tetragonal Zn5Pt2Rh (I4/mmm, no. 139) by DFT-r2SCAN → ħω_p (intraband, unscreened) 5.76 eV, minimum unscreened ħω_p over polarizations 5.48 eV, first (lowest) plasmon energy 14.42 eV, Q_LSP (−ε′/ε″) at 633 nm 0.50, α_s (opaque sample) 37 %, visible transmittance T_vis at a film thickness of 10 nm 31 %
cubic InZnCa2 (Fm-3m, no. 225) by DFT-r2SCAN → ħω_p (intraband, unscreened) 5.46 eV, first (lowest) plasmon energy 10.66 eV, Q_LSP (−ε′/ε″) at 633 nm 0.36, α_s (opaque sample) 35 %, visible transmittance T_vis at a film thickness of 10 nm 33 %, mean interband ε″ (800–2500 nm) 15